## Al3Zr4 (P6/mmm), native Zr interstitial
r²SCAN results
remark: this method missed its lab check on diffusion in compounds; its lowest form is Zr on Al's site plus Al interstitial; a lower path may exist
E_sp − E_unrec (∥ c), saddle point minus unreconstructed defect: 0.62 eV

## Al3Ni (Pnma), Ni on Al's site paired with one Al vacancy
RPBE results
remark: the same calculation in r2SCAN missed its lab check on diffusion in compounds; its lowest form is Ni vacancy plus 2 × Ni on Al's site; a lower path may exist
saddle-point energy relative to the unreconstructed defect, along b: 0.87 eV
migration energy along the c axis: 1.08 eV
activation energy for diffusion along c (formation + migration), stoichiometric crystal at 300 °C: 3.20 eV
activation energy for c-axis migration, measured from the lowest-lying metastable configuration on the path: 0.74 eV
E_sp − E_unrec (∥ c), saddle point minus unreconstructed defect: 0.93 eV

## the Ta adatom on Al/Ta-terminated D022 Al3Ta(112), ideal cut
GGA-PBEsol results
remark: the same calculation in r2SCAN missed its lab check on pure metals' adatoms; its lowest form is Ta on Al's site plus Al adatom; a lower path may exist
E‡ for migration at right angles to [11-1], relative to the unreconstructed defect configuration: 0.57 eV

## lanthanum disilicide (I41/amd), native La interstitial
RPBE results
remark: the same calculation in r2SCAN missed its lab check on diffusion in compounds; its lowest form is La on Si's site plus Si interstitial; a lower path may exist
E_sp − E_unrec (∥ c), saddle point minus unreconstructed defect: 0.49 eV

## titanium disilicide (Cmcm), native Ti interstitial
r²SCAN results
remark: this method missed its lab check on diffusion in compounds; its lowest form is Ti on Si's site plus Si interstitial; a lower path may exist; uses lower magnetic states in which it wasn't relaxed
saddle-point energy relative to the unreconstructed defect, along b: 2.59 eV
migration energy along the c axis: 1.35 eV
activation energy for diffusion along c (formation + migration), stoichiometric crystal at 300 °C: 7.21 eV
activation energy for c-axis migration, measured from the lowest-lying metastable configuration on the path: 1.30 eV

## AlZr (Cmcm), Al on Zr's site paired with one Zr vacancy
RPBE results
remark: the same calculation in r2SCAN missed its lab check on diffusion in compounds; its lowest form is Al vacancy plus 2 × Al on Zr's site
E_sp − E_unrec (∥ c), saddle point minus unreconstructed defect: 1.43 eV

## Ru2Si (Pnma), Si vacancy
GGA-PBEsol results
remark: the same calculation in r2SCAN missed its lab check on diffusion in compounds; its lowest form is Ru vacancy plus Ru on Si's site
saddle-point energy relative to the unreconstructed defect, along b: 1.45 eV
migration energy along the c axis: 2.75 eV
activation energy for diffusion along c (formation + migration), stoichiometric crystal at 300 °C: 5.16 eV
activation energy for c-axis migration, measured from the lowest-lying metastable configuration on the path: 2.46 eV
E_sp − E_unrec (∥ c), saddle point minus unreconstructed defect: 2.23 eV